PBEsol gives Hf4FeCuP2 in Pm (+3% uniaxial strain along [001]) a density of electronic states g(E) within roughly 0.2 eV on either side of the Fermi level of 0.614 states/eV per atom, an energy relative to the unstrained structure of 7.298 meV atom⁻¹ and an applied uniaxial stress (σ > 0 for tension) of 5.249 GPa.